ordered Mo₀.₅W₀.₅Si₂ in Cmmm, orthorhombic | DFT (LDA) (remark: doubtful: it includes the strain energy of another functional's geometry) | formation energy referenced to the I4/mmm phases of WSi₂ and MoSi₂ -1.463 meV atom⁻¹